First-principles data

Calculations on the (11-20) surface of Mo2SeS3 (P3m1) with the study of adsorption in HSE06 (starting from r2SCAN+rVV10's structures) yield a ΔE_H* (HSE06) of -0.84 eV.

Calculations on triclinic Mo1 N48 Sc15 W16 (P1) with r2SCAN yield a calculated bandgap energy of 0.56 eV.

With r2SCAN, we obtain for Sr2NiGe3 (P6/mmm) a B0 of 60 GPa.

Calculations on orthorhombic Fe1 Ga2 Pt5 (Cmmm) with r2SCAN yield a B0 of 221 GPa.

Calculations on orthorhombic Hf2 N1 Zr1 (Cmmm) with r2SCAN yield a ΔHf of -1.04 eV/atom.

Calculations on tetragonal Ba1 Rh1 Sn1 (P4/nmm) with r2SCAN yield a crystal density of 6.79 g/cc, an energy relative to competing phases of 32 meV atom⁻¹, an E_coh of 4.22 eV/atom and a N(EF) of 0.93 per eV per atom.

Calculations on orthorhombic Bi1 In1 Te1 (Pnma) (start: r²SCAN) with G0W0 from r2SCAN yield a lowest direct Eg^QP (G0W0 from r2SCAN) of 1.05 eV and an Eg,dir − Eg (G0W0 on r2SCAN) of 0.00 eV.

Calculations on orthorhombic Au1 S1 Y2 (Cmcm) with r2SCAN yield a ΔHf of -1.61 eV/atom.

With r2SCAN, we obtain for monoclinic Cu1 Ta2 Te4 (C2/m) a modulus of rigidity (G) of 27 GPa and a Young modulus of 71 GPa.

Calculations on tetragonal Bi1 Ce1 In2 (P4/mmm) with r2SCAN (remark: the magnetic order is undecided) yield a magnetization M of 0.00 μB/atom.

Calculations on orthorhombic Cd2 S3 Zn1 (Imm2) with HSE06+D3 yield a calculated bandgap energy of 2.46 eV.

Calculations on monoclinic Na2 O3 Re1 (C2/m) with r2SCAN yield a B0 of 96 GPa.

Calculations on hexagonal Co2 Ir1 (P63/mmc) with r2SCAN yield a site magnetic moment (max.) of 2.06 μ_B, a saturation magnetisation μ_0M_s of 1.37 T, a magnitude of the spin polarisation P at the Fermi energy of 41 % and a lowest energy among non-FM spin configurations, referenced to FM of 13 meV per magnetic atom.

With band alignment (HSE06, as a correction to r2SCAN+rVV10), we obtain for the (0001) hexagonal Mo1 Se2 surface (P63/mmc) a HSE06 driving force for photocatalytic H₂ evolution at pH 7 of 0.00 eV, an OER driving force of photogenerated holes at pH 7 from HSE06 of -0.10 eV and a limiting overpotential available for splitting neutral water on the most stable crystal face at the HSE06 level of -0.10 eV.

Calculations on ScIn2Sn (P4/mmm) with r2SCAN yield a volume of 23.2 Å3/atom.

With r2SCAN, we obtain for monoclinic F7 In1 Sr2 (P21/c) a ΔHf of -3.70 eV/atom.